First-principles data

Q: What does r²SCAN+D3(BJ) give for CuGaPCl [I2_12_12_1] (remark: doubtful: it includes the strain energy of another functional's geometry)?
A: The formation energy is -0.4 eV per atom.

Q: What does rVV10 give for CrWB2 [Amm2] (remark: doubtful: it includes the strain energy of another functional's geometry)?
A: The formation energy is -0.3 eV per atom.

Q: What does PBE+rVV10L give for HfTi2 [P-6m2] (remark: doubtful: it includes the strain energy of another functional's geometry)?
A: The formation energy is 0.1 eV per atom.

Q: What does PET-MAD-S 1.6 (machine-learned potential) give for HfZr2TiN4 [Cmmm]?
A: The formation energy is -1.9 eV per atom.

Q: What does DFT-LDA give for orthorhombic tridymite (SiO2) [C222_1]?
A: The formation energy is -3.0 eV per atom.
In the lab, SiO2 (phase not stated) shows a formation enthalpy of -217.7 kcal/mol (298 K, crystalline).

Task: estimate the DFT (PBEsol) result for TlInV2O6 [R3].
Answer: formation energy -1.6 eV per atom

Task: estimate the PET-OMat-S (machine-learned potential) result for Sc2InAlN4 [R-3m].
Answer: formation energy -1.1 eV per atom

Task: estimate the rVV10 result for PdTa2S5Se [Cm] (remark: doubtful: it includes the strain energy of another functional's geometry).
Answer: formation energy -0.9 eV per atom